Calculated properties

NbB₄ (P6₃/mmc, No. 194) / DFT-LDA / calculated energy gap: 0.00 eV
BaSrTiSeS₃ (P2₁, No. 4) / WC / calculated energy gap: 2.10 eV
BaAuInGe₂ (I4mm, No. 107) / r2SCAN+SOC / calculated energy gap: 0.00 eV
FeIr₂Al₃ (P4/mmm, No. 123) / PBEsol+DMFT / calculated energy gap: 0.00 eV
hexagonal La₂O₃ / HSE06 hybrid DFT / calculated energy gap: 5.32 eV [measured: band gap 6.0 eV]
Mo₂AlC (R-3m, No. 166) / DFT (PBEsol) / calculated energy gap: 0.00 eV
Ca₄ZnO₅ (I4, No. 79), +1.8% [001]/[110] shear strain / DFT (PBEsol) / calculated energy gap: 3.25 eV
ZnS (P3m1, No. 156), (0001) in-plane biaxial strain of +0.8% / HISS / calculated energy gap: 3.90 eV [measured: unstrained ZnS (phase not stated): band gap 3.66 eV (300 K, direct)]
GeF₄ (I-43m, No. 217), pressure: 2 GPa / DD-RSH-CAM / calculated energy gap: 13.27 eV
ScBC (P6₃/mmc, No. 194) / DFT (PBEsol) / calculated energy gap: 0.00 eV
zinc-blende BeS, (110) in-plane biaxial strain of -0.75% / HSE06 hybrid DFT / calculated energy gap: 4.07 eV [measured: unstrained BeS (F-43m): band gap 5.5 eV]
Mg2CdHgZn2Te6 (P2), -1.2% biaxial strain in the (001) plane / TPSSh / calculated energy gap: 1.00 eV